First-principles data

## orthorhombic ordered Pb4SnSe1.5S1.5Te2 in #38
HSE06 results
remark: doubtful: it includes the strain energy of another functional's geometry
ΔH_mix relative to Pb4SnSe3Te2 (I4mm) and Pb4SnS3Te2 (I4mm): 8.193 meV per atom